At the r2SCAN+SOC level, monoclinic Ag2AlTe3 (010) in Cc, no. 9 (film thickness 6.6 Å) shows an average DOS within approximately ±0.2 eV of the Fermi level of 0.671 states/eV per atom.
According to HSE03, orthorhombic Sr3Mg2Au3Sn (010) in Amm2, no. 38 (film thickness 13.5 Å) has an average DOS within approximately ±0.2 eV of the Fermi level of 0.561 states/eV per atom.
At the OFR2 level, monoclinic TaV5C4 (100) in C2/m, no. 12 (film thickness 18.4 Å) shows an average DOS within approximately ±0.2 eV of the Fermi level of 0.744 states/eV per atom.
According to SOGGA, the (001) surface of Pd2Ni in Immm (12.2 Å film) has an average DOS within approximately ±0.2 eV of the Fermi level of 1.725 states/eV per atom, a spin polarization around the Fermi energy of -76.48 % and a highest spin moment of any atom of 0.943 Bohr magnetons.
According to DFT-HSE06, orthorhombic HfMoN2 (100) in Pnma, no. 62 (film thickness 10.9 Å) has an average DOS within approximately ±0.2 eV of the Fermi level of 0.247 states/eV per atom.
According to vdW-DF-cx, orthorhombic Hf3Pt2PdZnIn2 (010) in Amm2, no. 38 (film thickness 6.4 Å) has an average DOS within approximately ±0.2 eV of the Fermi level of 1.069 states/eV per atom.
According to HSE03, tetragonal UCoP2 in P4/nmm, no. 129 has an average DOS within approximately ±0.2 eV of the Fermi level of 0.503 states/eV per atom, a spin polarization around the Fermi energy of 20.27 % and a highest spin moment of any atom of 1.586 Bohr magnetons.
According to r2SCAN-L, hexagonal Y3RhGa3Si2 in P-62m, no. 189 has an average DOS within approximately ±0.2 eV of the Fermi level of 0.248 states/eV per atom.
According to HISS+SOC, monoclinic ordered GaAs0.5Sb0.5 (100) in P2_1, no. 4 (film thickness 11.4 Å) has an average DOS within approximately ±0.2 eV of the Fermi level of 0.165 states/eV per atom.
At the MS1 level, the (100) surface of Co2PtNi in I4/mmm (7.2 Å film) shows an average DOS within approximately ±0.2 eV of the Fermi level of 0.774 states/eV per atom, a spin polarization around the Fermi energy of -55.56 % and a highest spin moment of any atom of 2.079 Bohr magnetons.
According to DFT-PBEsol, monoclinic BaRu2O8 (110) in C2/m, no. 12 (film thickness 14.1 Å) has an average DOS within approximately ±0.2 eV of the Fermi level of 0.746 states/eV per atom, a spin polarization around the Fermi energy of 74.42 % and a highest spin moment of any atom of 0.447 Bohr magnetons.
According to DFT-PBEsol, tetragonal YbNi2Ge2 (100) in I4/mmm, no. 139 (film thickness 4.0 Å) (remark: doubtful) has an average DOS within approximately ±0.2 eV of the Fermi level of 1.398 states/eV per atom.
According to DFT-PBEsol, tetragonal HfCu2Si2 in I4/mmm, no. 139 has an average DOS within approximately ±0.2 eV of the Fermi level of 0.255 states/eV per atom, a modulus of rigidity (Hill average) of 69.08 GPa, a VRH Young's modulus of 181.4 GPa, a C11 of 232.1 GPa, a C12 of 119.4 GPa and a C13 of 124.0 GPa.
According to DFT-PBEsol, orthorhombic Pd2NiTe2 (010) in Ibam, no. 72 (film thickness 5.6 Å) has an average DOS within approximately ±0.2 eV of the Fermi level of 0.564 states/eV per atom.
At the DFT-PBEsol level, tetragonal Sc3PdNi2 (110) in P4/mmm, no. 123 (film thickness 8.9 Å) shows an average DOS within approximately ±0.2 eV of the Fermi level of 0.666 states/eV per atom.
At the DFT-r2SCAN level, Fe2MnGeN in I4/mcm (remark: not the ground state) shows an average DOS within approximately ±0.2 eV of the Fermi level of 0.505 states/eV per atom, a spin polarization around the Fermi energy of -57.53 % and a highest spin moment of any atom of 3.225 Bohr magnetons.